pristine Ta(110), surface Ta atom (bonded to 10 Ta, and to Cl of the adsorbate; level with the adsorbate-free surface's top heavy atom; one of 5 alike) beside the adsorbed product of the step WCl5 → WCl4* + Cl*, adsorbed at an areal density of 0.81/nm² | RPBE ΔSCF on r2SCAN+rVV10 geometries (remark: its lab check passed, but had no case like this; the product may have lower forms) | core-level Ta 4f7/2 binding energy (from the Fermi level, calibrated to one measured line): 21.96 eV | core-level Ta 4f7/2 binding-energy shift (relative to the substrate's own line): 0.40 eV